When the reaction HfCl4 → HfCl3* + Cl* at a full inhibitor layer of butanethiol (bound by BuSH + OH* → C4H9S* + H2O; 5.8 per nm²) on OH-terminated hexagonal La2O3(0001) at a coverage of 10.0 OH nm⁻² (1.20 nm² surface unit cell, gas-phase pressure of 10 Pa) is calculated with transition-state theory on HSE06-D3(BJ)//r2SCAN+rVV10 (remark: not checked against measurements; an unconfirmed saddle; the inhibitors move aside, over an unknown barrier; the slab has a lower form; the surface has many forms, and lower ones may exist; with estimated vibrations), the log10 of the surface reaction rate constant relative to the adsorbed state, k in s⁻¹, T = 250 °C is -7.6.
We ran transition-state theory on optB88-vdW//r2SCAN+rVV10 on the reaction Ru(tmm)(CO)3 → Ru(tmm)(CO)2* + CO (Ru(tmm)(CO)3 = tricarbonyl(trimethylenemethane)ruthenium) at a full inhibitor layer of (3-aminopropyl)triethoxysilane (bound by APTES + H* → SiC7H18NO2* + C2H6O; 0.7 per nm²) on methylated amorphous SiO2 as a model for SiOCH, with 2.8 Si–CH3 nm⁻² and 1.4 OH nm⁻² (1.45 nm² surface unit cell, gas-phase pressure of 10 Pa) (remark: not checked against measurements; one patch of a glass that a learned potential made; the slab may have a lower form; with estimated vibrations) and found that its log10 of the surface reaction rate constant relative to the adsorbed state, k in s⁻¹, T = 250 °C is -4.4.
When the reaction MoO2Cl2 → MoO2Cl2* (between the inhibitors) at a full inhibitor layer of butanethiol (bound by BuSH → C4H9S* + H*; 4.4 per nm²), less one molecule per cell, on bare Pnma-NiSi(010) (b < a, c) (1.13 nm² surface unit cell, gas-phase pressure of 10 Pa) is calculated with transition-state theory on rev-vdW-DF2//r2SCAN+rVV10 (remark: not checked against measurements; from a constrained structure, not a true saddle; the reference layer relaxed to a lower form; the slab has a lower form; the top may be a constrained point on the way into the layer; with estimated vibrations), the log10 of the surface reaction rate constant relative to the adsorbed state, k in s⁻¹, T = 400 °C is 8.7.
We ran transition-state theory on optB88-vdW//r2SCAN+rVV10 on the reaction O-H* + HfCl4 → O-HfCl3* + HCl at a full inhibitor layer of butanethiol (bound by BuSH + OH* → C4H9S* + H2O; 5.7 per nm²), less one molecule per cell, on (0001) surface of wurtzite CoO bearing 5.7 bridging OH groups per square nanometre, representing cobalt native oxide (1.40 nm² surface unit cell, gas-phase pressure of 10 Pa) (remark: not checked against measurements; from a constrained structure, not a true saddle; the top may be a constrained point on the way into the layer; this method nearly closes the oxide's gap; with estimated vibrations) and found that its log10 of the surface reaction rate constant relative to the adsorbed state, k in s⁻¹, T = 250 °C is 3.0.
We ran transition-state theory on rev-vdW-DF2//r2SCAN+rVV10 on the reaction Hf(NMe2)4 → C8H23HfN4* + H* (by C-H scission; Hf(NMe2)4 = tetrakis(dimethylamido)hafnium) at a full inhibitor layer of isopropanol (bound by iPrOH → C3H7O* + ½ H2; 3.4 per nm²) on bare Cu(111) surface (1.48 nm² surface unit cell, gas-phase pressure of 10 Pa) (remark: not checked against measurements; with estimated vibrations) and found that its log10 of the surface reaction rate constant relative to the adsorbed state, k in s⁻¹, T = 250 °C is -2.0.
We ran transition-state theory on rev-vdW-DF2//r2SCAN+rVV10 on the reaction [C6H4FN]H* + Hf(NMe2)4 → [C6H4FN]Hf(NMe2)3* + HNMe2 (Hf(NMe2)4 = tetrakis(dimethylamido)hafnium) at a full inhibitor layer of FC6H4NH2 (bound by FC6H4NH2 + OH* → C6H5NF* + H2O; 3.3 per nm²), less one molecule per cell, on non-crystalline HfO2 with 6.7 surface OH groups per square nanometer (1.19 nm² surface unit cell, gas-phase pressure of 10 Pa) (remark: not checked against measurements; one patch of a glass that a learned potential made; with estimated vibrations) and found that its log10 of the surface reaction rate constant relative to the adsorbed state, k in s⁻¹, T = 250 °C is 1.2.
When the reaction LaCp3 → C15H14La* + H* (by C-H scission, with the H going to the surface's N; LaCp3 = tris(cyclopentadienyl)lanthanum) on clean (100) surface of TiN (1.16 nm² surface unit cell, gas-phase pressure of 10 Pa) is calculated with transition-state theory on optB88-vdW//r2SCAN+rVV10 (remark: r2SCAN+rVV10 missed its lab check on sticking probabilities; with estimated vibrations), the log10 of the surface reaction rate constant relative to the adsorbed state, k in s⁻¹, T = 250 °C is 6.9.
When the reaction MoCl5 → MoCl4* + Cl* at a full inhibitor layer of butanethiol (bound by BuSH → C4H9S* + ½ H2; 6.5 per nm²), less one molecule per cell, on clean (110) surface of NiAl (0.92 nm² surface unit cell, gas-phase pressure of 10 Pa) is calculated with transition-state theory on rev-vdW-DF2//r2SCAN+rVV10 (remark: not checked against measurements; each molecule is taken to wait as the bound ion; from a constrained structure, not a true saddle; the adsorbed precursor is ionized, so this holds only at about one per cell; the inhibitors move aside, over an unknown barrier; the reference layer relaxed to a lower form; the top may be a constrained point on the way into the layer; with estimated vibrations), the log10 of the surface reaction rate constant relative to the adsorbed state, k in s⁻¹, T = 400 °C is -4.8.
We ran transition-state theory on rev-vdW-DF2//r2SCAN+rVV10 on the reaction MoCl5 → MoCl4* + Cl* at a full inhibitor layer of bis(dimethylamino)dimethylsilane (bound by SiMe2(NMe2)2 + H* → SiC4H12N* + C2H7N; 2.0 per nm²), less one molecule per cell, on a-MoO3 with 4.1 OH/nm² (Mo native oxide model) (1.46 nm² surface unit cell, gas-phase pressure of 10 Pa) (remark: not checked against measurements; one patch of a glass that a learned potential made; the reference layer relaxed to a lower form; the top may be a constrained point on the way into the layer; with estimated vibrations) and found that its log10 of the surface reaction rate constant relative to the adsorbed state, k in s⁻¹, T = 400 °C is 6.7.
When the reaction WOCl4 → WOCl3* + Cl* at a full inhibitor layer of aniline (bound by aniline + OH* → C6H6N* + H2O; 4.5 per nm²) on non-crystalline Al2O3 with 7.2 surface OH groups per square nanometer (1.11 nm² surface unit cell, gas-phase pressure of 10 Pa) is calculated with transition-state theory on HSE06-D3(BJ)//r2SCAN+rVV10 (remark: not checked against measurements; from a constrained structure, not a true saddle; its electronic state is in doubt; one patch of a glass that a learned potential made; the slab has a lower form; with estimated vibrations), the log10 of the surface reaction rate constant relative to the adsorbed state, k in s⁻¹, T = 400 °C is -19.5.
When the reaction Si-H* + RuCp2 → Si-Ru(C5H5)* + CpH (with further changes of bonds; RuCp2 = bis(cyclopentadienyl)ruthenium) on silicon (100)-(2×1) surface in which every dimer carries one OH group and one hydrogen atom (OH always on the same side of the row) (1.18 nm² surface unit cell, gas-phase pressure of 10 Pa) is calculated with transition-state theory on HSE06-D3(BJ)//r2SCAN+rVV10 (remark: r2SCAN+rVV10 missed its lab check on sticking probabilities), the log10 of the surface reaction rate constant relative to the adsorbed state, k in s⁻¹, T = 250 °C is -10.1.
When the reaction Zr(NMe2)4 → Zr(NMe2)3* + NMe2* (Zr(NMe2)4 = tetrakis(dimethylamido)zirconium) at a full inhibitor layer of aniline (bound by aniline + OH* → C6H6N* + H2O; 2.3 per nm²), less one molecule per cell, on hydroxylated monoclinic ZrO2(-111) with 4.5 bridging OH nm⁻² (1.33 nm² surface unit cell, gas-phase pressure of 10 Pa) is calculated with transition-state theory on rev-vdW-DF2//r2SCAN+rVV10 (remark: not checked against measurements; with estimated vibrations), the log10 of the surface reaction rate constant relative to the adsorbed state, k in s⁻¹, T = 250 °C is 9.1.
When the reaction [C3H4F3S]* + Hf(NMe2)4 → NMe2* + [C3H4F3S]Hf(NMe2)3 (Hf(NMe2)4 = tetrakis(dimethylamido)hafnium) at a full inhibitor layer of CF3C2H4SH (bound by CF3C2H4SH → C3H4SF3* + ½ H2; 6.1 per nm²), less one molecule per cell, on bare W(110) surface (1.48 nm² surface unit cell, gas-phase pressure of 10 Pa) is calculated with transition-state theory on rev-vdW-DF2//r2SCAN+rVV10 (remark: not checked against measurements; an inhibitor lifts off the surface, over an unknown barrier; from a constrained structure, not a true saddle; the reference layer relaxed to a lower form; with estimated vibrations), the log10 of the surface reaction rate constant relative to the adsorbed state, k in s⁻¹, T = 250 °C is -60.7.
We ran transition-state theory on rev-vdW-DF2//r2SCAN+rVV10 on the reaction [C6H5N]H* + Ru(EtCp)2 → [C6H5N]Ru(EtCp)* + EtCpH (Ru(EtCp)2 = bis(ethylcyclopentadienyl)ruthenium) at a full inhibitor layer of aniline (bound by aniline → C6H6N* + ½ H2; 3.9 per nm²), less one molecule per cell, on Mo(110) with a (2×1) array of threefold-coordinated O adatoms at a coverage of 0.5 ML (1.82 nm² surface unit cell, gas-phase pressure of 10 Pa) (remark: not checked against measurements; from a constrained structure, not a true saddle; with estimated vibrations) and found that its log10 of the surface reaction rate constant relative to the adsorbed state, k in s⁻¹, T = 250 °C is -30.5.
We ran transition-state theory on optB88-vdW//r2SCAN+rVV10 on the reaction O-[C4H12NSi]* + Ru(EtCp)2 → O-Ru(EtCp)* + [C4H12NSi]EtCp (Ru(EtCp)2 = bis(ethylcyclopentadienyl)ruthenium) at a full inhibitor layer of bis(dimethylamino)dimethylsilane (bound by SiMe2(NMe2)2 + H* → SiC4H12N* + C2H7N; 1.9 per nm²) on disordered RuO2 layer on Ru(0001), with 3.8 OH per nm² (a model of ruthenium's native oxide) (1.57 nm² cell, gas at 10 Pa) (remark: not checked against measurements; from a constrained structure, not a true saddle; its electronic state is in doubt; one patch of a glass that a learned potential made; with estimated vibrations) and found that its log10 of the surface reaction rate constant relative to the adsorbed state, k in s⁻¹, T = 250 °C is -37.3.
We ran transition-state theory on rev-vdW-DF2//r2SCAN+rVV10 on the reaction MoOF3* + H2 → MoHF3(OH)* on Cu2O(100) with 5.6 bridging OH per nm² (a model of copper's native oxide), carrying the product of O-H* + MoOF4 → O-MoOF3* + HF (1.43 nm² surface unit cell, gas-phase pressure of 10 Pa) (remark: not checked against measurements; the precursor's own reaction is doubtful; with estimated vibrations) and found that its log10 of the surface reaction rate constant relative to the adsorbed state, k in s⁻¹, T = 250 °C is -4.9.
When the reaction MoH(C5H5)2* + H2 → MoH2(C5H5)* + CpH on amorphous Ta2O5 carrying chemisorbed O-MoH(C5H5)2* (from MoCp2H2 + O-H*, H2 eliminated), 4.7 OH per nm² (1.27 nm² surface unit cell, gas-phase pressure of 10 Pa) is calculated with transition-state theory on optB88-vdW//r2SCAN+rVV10 (remark: not checked against measurements; one patch of a glass that a learned potential made; the precursor's own reaction is doubtful; the slab has a lower form), the log10 of the surface reaction rate constant relative to the adsorbed state, k in s⁻¹, T = 250 °C is -8.2.
We ran transition-state theory on optB88-vdW//r2SCAN+rVV10 on the reaction O-H* + Hf(NMe2)4 → O-Hf(NMe2)3* + HNMe2 (Hf(NMe2)4 = tetrakis(dimethylamido)hafnium) at a full inhibitor layer of (dimethylamino)trimethylsilane (bound by SiMe3(NMe2) + H* → SiC3H9* + C2H7N; 2.5 per nm²) on amorphous Si2N2O slab bearing NH2 (1.7 nm⁻²), OH (3.4 nm⁻²) and NH (3.4 nm⁻²) (1.18 nm² surface unit cell, gas-phase pressure of 10 Pa) (remark: not checked against measurements; from a constrained structure, not a true saddle; its edge-sharing tetrahedra may be unusually reactive; one patch of a glass that a learned potential made; the slab has a lower form; with estimated vibrations) and found that its log10 of the surface reaction rate constant relative to the adsorbed state, k in s⁻¹, T = 250 °C is -36.2.
We ran transition-state theory on optB88-vdW//r2SCAN+rVV10 on the reaction Rh(acac)3 → Rh(acac)2* + acac* (Rh(acac)3 = tris(acetylacetonato)rhodium) at a full inhibitor layer of aniline (bound by aniline → C6H6N* + ½ H2; 1.9 per nm²) on bare Ru(0001) surface (1.57 nm² surface unit cell, gas-phase pressure of 10 Pa) (remark: not checked against measurements; with estimated vibrations) and found that its log10 of the surface reaction rate constant relative to the adsorbed state, k in s⁻¹, T = 250 °C is -10.7.
We ran transition-state theory on rev-vdW-DF2//r2SCAN+rVV10 on the reaction Si(nPr)(OMe)3 → Si(nPr)(OMe)2* + OMe* (Si(nPr)(OMe)3 = trimethoxy(propyl)silane) on amorphous WO3 with 4.1 OH per nm² (a model of tungsten's native oxide) (1.46 nm² cell, gas at 10 Pa) (remark: this method missed its lab check on sticking probabilities; a higher saddle may lie on the way; an unconfirmed saddle; from a constrained structure, not a true saddle; one patch of a glass that a learned potential made; with estimated vibrations) and found that its log10 of the surface reaction rate constant relative to the adsorbed state, k in s⁻¹, T = 250 °C is 1.2.
When the reaction MoO2Cl2 → MoO2Cl* + Cl* at a full inhibitor layer of (dimethylamino)trimethylsilane (bound by SiMe3(NMe2) → SiC5H14N* + ½ H2; 1.9 per nm²) on bare cubic TaN(100), distorted (1.54 nm² cell, gas at 10 Pa) is calculated with transition-state theory on optB88-vdW//r2SCAN+rVV10 (remark: not checked against measurements; an unconfirmed saddle; its electronic state is in doubt; the ideal slab's distortion is peculiar to this cell; with estimated vibrations), the log10 of the surface reaction rate constant relative to the adsorbed state, k in s⁻¹, T = 400 °C is 12.4, the common logarithm of the rate coefficient for the reverse process (per second) at 400 °C is 10.4 and the log10(r_fwd / s⁻¹) per site at 400 °C, reverse reaction neglected is 4.2.
When the reaction MoF6 → MoF5* + F* (opening one of the surface's Si-Ge bonds) on Si0.5Ge0.5(100)-(2×1) slab with one H adsorbed on each atom of the surface dimers (1.22 nm² surface unit cell, gas-phase pressure of 10 Pa) is calculated with transition-state theory on rev-vdW-DF2//r2SCAN+rVV10 (remark: this method missed its lab check on sticking probabilities; a spin crossing wasn't calculated; an electron probably moves on adsorption; from a constrained structure, not a true saddle; its electronic state is in doubt; one random arrangement of the alloy; the path was followed in a higher electronic state; with estimated vibrations), the log10 of the surface reaction rate constant relative to the adsorbed state, k in s⁻¹, T = 250 °C is 1.2.
When the reaction Ru(EtCp)* + H2 → RuH* + EtCpH on β-Si3N4(0001) with 6.0 OH and 6.0 NH per nm², carrying the product of O-H* + Ru(EtCp)(NC4H4) → O-Ru(EtCp)* + pyrrole (1.50 nm² cell, gas at 10 Pa) is calculated with transition-state theory on optB88-vdW//r2SCAN+rVV10 (remark: not checked against measurements; a spin crossing wasn't calculated; the saddle may be that of another motion; the slab has a lower form; with estimated vibrations), the log10 of the surface reaction rate constant relative to the adsorbed state, k in s⁻¹, T = 250 °C is -26.4.
We ran transition-state theory on optB88-vdW//r2SCAN+rVV10 on the reaction Hf(NMe2)4 → Hf(NMe2)3* + NMe2* (Hf(NMe2)4 = tetrakis(dimethylamido)hafnium) at a full inhibitor layer of aniline (bound by aniline + OH* → C6H6N* + H2O; 4.9 per nm²), less one molecule per cell, on hydroxylated (0001) face of hexagonal wurtzite ZnO with OH in bridging positions at 5.6 groups per nm² (1.44 nm² surface unit cell, gas-phase pressure of 10 Pa) (remark: not checked against measurements; from a constrained structure, not a true saddle; the polar slab has an unscreened field; with estimated vibrations) and found that its log10 of the surface reaction rate constant relative to the adsorbed state, k in s⁻¹, T = 250 °C is -31.4.
We ran transition-state theory on optB88-vdW//r2SCAN+rVV10 on the reaction Ge-H* + HfCl4 → Ge-HfCl3* + HCl on Ge(100)-(2×1) with two H per dimer, one on each dimer atom (1.28 nm² surface unit cell, gas-phase pressure of 10 Pa) (remark: r2SCAN+rVV10 missed its lab check on sticking probabilities; with estimated vibrations) and found that its log10 of the surface reaction rate constant relative to the adsorbed state, k in s⁻¹, T = 250 °C is -0.7.
We ran transition-state theory on rev-vdW-DF2//r2SCAN+rVV10 on the reaction Hf(NMe2)4 → HfC6H18N3* + C2H5N* + H* (in which further bonds part too; Hf(NMe2)4 = tetrakis(dimethylamido)hafnium) on bare Ta(110) surface (1.23 nm² surface unit cell, gas-phase pressure of 10 Pa) (remark: this method missed its lab check on sticking probabilities; with estimated vibrations) and found that its log10 of the surface reaction rate constant relative to the adsorbed state, k in s⁻¹, T = 250 °C is 7.7.